With r2SCAN, we obtain for a neutral Ba vacancy in Ba2AlNbO6 (space group P4/mmm) (30-atom cell) a net μ_spin per cell of 2 μB and a maximum site-projected spin moment of 0.380 μB. Calculations on LiNaO2 (space group P-6m2, hexagonal) with optB88-vdW yield an average volume per atom of 11 Å^3/atom. With r2SCAN, we obtain for a (0001) thin film of PdCo (around 8 Å thick, {111} surface in the parent cubic setting, substitutional Ru on the outermost Pd sites) a N(E) within ~0.2 eV of EF of 0.975 states/eV per atom, an electron spin polarization in an energy window around EF of -11.83 % and a maximum site-projected spin moment of 2.055 μB. With HSE06, we obtain for the neutral Sb vacancy in Ti5Ge2Sb (space group I4/mcm, tetragonal) (32-atom host supercell, chemical potentials taken from the elemental phases) (remark: doubtful: it includes the strain energy of another functional's geometry) an E_f of 5.4 eV. Calculations on vanadium dioxide (space group I41/amd, tetragonal) with r2SCAN yield a N(E) within ~0.4 eV of EF of 0.485 states/eV per atom, an electron spin polarization in an energy window around EF of 99.95 % and a maximum site-projected spin moment of 1.127 μB. With PBEsol, we obtain for a (110)-oriented surface of WSi (space group P4/nmm, tetragonal) (11.2 Å thin film) a N(E) within ~0.2 eV of EF of 0.454 states/eV per atom. With HSE12, we obtain for a neutral Te-on-Se antisite in a sheet of TiZrSe2Te2 (36-atom supercell) (remark: doubtful: this k-mesh is coarse for a metal) a vacuum work function of 5.0 eV. With HSE12s, we obtain for Al5Cu2Co2Ru (space group Amm2, orthorhombic) a net magnetization of 0.3 μB per atom. With PBEsol, we obtain for a neutral Ag-on-Al antisite (site 2 of 3) in SnAl4Ag3Ba2 (space group P-4m2, tetragonal) (30-atom host supercell, chemical potentials taken from the elemental phases) (remark: doubtful: it relaxed to a cell whose proportions differ from the given one's by over 8%) an E_f of 0.4 eV. Calculations on the (100) surface of Ba2CdBi2 (space group Cmc21) (5.0 Å film) with PBEsol yield a theoretical energy gap of 0.9 eV. Calculations on Ag substituting for Pd in PdNi3GeSi3 (space group R3) (1 in 4) with PBEsol yield a N(E) within ~0.4 eV of EF of 0.420 states/eV per atom. Calculations on the neutral In vacancy (site 3 of 7) in In7PAs4Sb2 (space group R3m, rhombohedral) (42-atom host supercell, chemical potentials taken from the elemental phases) with r2SCAN yield an E_f of 2.0 eV. With r2SCAN, we obtain for a neutral Fe-on-Ni antisite in NiFe2Mn (space group P-6m2, hexagonal) (36-atom supercell) (remark: doubtful: two programs disagree under PBEsol) a net μ_spin per cell of 91.03 μB. Calculations on rock-salt yttrium monoselenide with LDA yield a N(E) within ~0.4 eV of EF of 0.519 states/eV per atom. Measurements on undoped AgGaTe2 (chalcopyrite, I-42d) find a band gap of 1.32 eV (298 K, direct). With PBEsol+D3(BJ), we obtain for Li substituting for Ga in AgGaTe2 (space group I-42d) (1 in 8) a theoretical widest gap in the density of states around EF of 0.388 eV and a theoretical gap between the highest occupied and lowest unoccupied levels of 0.000 eV. Calculations on Ga2Cs2As2O (space group C2/m, monoclinic) with HSE06 yield a theoretical energy gap of 1.7 eV. With HSE06, we obtain for Li substituting for Na (site 1 of 2) in KNa2LaCl6 (space group R3) (1 in 6) a theoretical widest gap in the density of states around EF of 6.753 eV and a theoretical gap between the highest occupied and lowest unoccupied levels of 6.753 eV. Calculations on a neutral Al-on-Ta antisite in Al4Ru5Ta (space group P4/mmm, tetragonal) (40-atom supercell) with SG4 yield a N(E) within ~0.4 eV of EF of 0.629 states/eV per atom. With r2SCAN, we obtain for a (101)-oriented surface of In2Rh (space group I4/mcm, tetragonal) (10.7 Å thin film) a vacuum work function of 4.4 eV. Calculations on a neutral Sn vacancy in Mg2TiSn (space group P4/mmm) (32-atom cell, from the pure elements) with r2SCAN yield an E_f of 2.7 eV. Experimentally, Bi4Se3 (R-3m) has a = 4.27, c = 39.9 Å (single crystal). With r²SCAN+D3(BJ), we obtain for laitakarite (Bi4Se3) (space group R-3m) a unit-cell parameter a of 4.272 Å and a unit cell dimension c of 40.66 Å. With PET-OMat-S (machine-learned potential), we obtain for MoTiV2O8 (space group Cmm2, orthorhombic) a lowest optical phonon frequency at Γ (imaginary shown as negative) of 117.9 cm⁻¹. Calculations on a neutral Hg-on-Se antisite in Hg4SSe2Te (space group I-42m, tetragonal) (32-atom host supercell, chemical potentials taken from the elemental phases) with PBEsol yield an E_f of 1.8 eV. Calculations on GaAl5Te6 (space group Cm, monoclinic) with r²SCAN+D3(BJ) yield an average bond length from Ga to its 4 closest atoms of 2.636 Å and an average bond length from Al to its 4 closest atoms of 2.634 Å.